DFT results

DFT-r2SCAN run on Ca4Pd2Au (R-3m), neutral Pd vacancy, 28-atom cell finished: mean outward displacement of first-shell atoms from the defect site = 0.081 Å, max. displacement of host atoms = 0.219 Å
GAM run on wolframite-type MgWO4 (P2/c), Zr substituting for W, 1 in 4 finished: M_tot per cell = 2 Bohr magnetons, largest local magnetic moment (spin contribution) = 0.580 Bohr magnetons
DD-RSH-CAM run on Cu2CdGeS3Te (Cm) finished: calculated widest gap in the density of states around E_F = 1.445 eV, calculated HOMO-LUMO gap = 1.445 eV
r2SCAN+SOC run on C₅HfTa₅ (C2/m, monoclinic), neutral nitrogen interstitial, 33-atom supercell finished: mean density of states in a window of roughly ±0.4 eV centred on E_F = 0.292 states/eV per atom
DFT-HSE06 run on lanthanum indium oxide (010) surface (P2₁/m, monoclinic), 6.1 Å thick film finished: IP = 6.0 eV
DFT-PBEsol run on nickel monoselenide (001) surface (P4₂/mnm, tetragonal), 10.7 Å thick film finished: γ_surf = 0.9 J/m^2
DFT-r2SCAN run on LaY5N6 (C2/m) finished: calculated E_gap = 0.6 eV
DFT-HSE06 run on K₄Sb₂Zn (112̄0) surface (R3̄m, rhombohedral), 11.9 Å thick film finished: calculated E_gap = 1.1 eV
BEEF-vdW run on TaPtSe2Te2 (P-3m1), P substituting for Se, 1 in 8 finished: mean density of states in a window of roughly ±0.4 eV centred on E_F = 0.417 states/eV per atom
r2SCAN-L run on Ba₃O₉Ru₂Zn (P3̄m1, trigonal) (remark: doubtful: the average over energy may be far from the value at the Fermi level itself, and can even change the other way) finished: mean density of states in a window of roughly ±0.4 eV centred on E_F = 0.643 states/eV per atom
DFT-r2SCAN run on Al₃CoSc₃Sn₂ (101̄0) surface (P6̄2m, hexagonal), 6.0 Å thick film finished: γ_surf = 1.1 J/m^2
DFT-PBEsol run on ilmenite-type zinc metasilicate, cobalt on the zinc site, 1 out of 8 finished: M_tot per cell = 3 Bohr magnetons, largest local magnetic moment (spin contribution) = 2.497 Bohr magnetons
DFT-HSE06 run on NiAsS (P213), neutral S vacancy, 24-atom cell, from the pure elements (remark: doubtful: it includes the strain energy of another functional's geometry) finished: E_f = 1.8 eV
SOGGA run on Ba₃O₉SrTa₂ (P3̄m1, trigonal), hydrogen on the oxygen site (6-fold site), 1 out of 27 (remark: doubtful: it includes the strain energy of another functional's geometry) finished: ΔE_sub = 5.1 eV
DFT-r2SCAN run on BaBiLaNiO₆ (Cm, monoclinic), neutral oxygen monovacancy (site 2 of 4), pure-element reservoirs, 30-atom supercell finished: E_f = 1.4 eV
DFT-HSE06 run on GeLi₂S₄Sn (Cm, monoclinic), silicon on the germanium site, 1 out of 4 finished: calculated widest gap in the density of states around E_F = 2.715 eV, calculated HOMO-LUMO gap = 2.715 eV